DFT results

Within GGA-PBEsol, LaHfNbN3 (P21/m) is found to have a density of states within about 0.4 eV of the Fermi level of 0.334 states/eV per atom.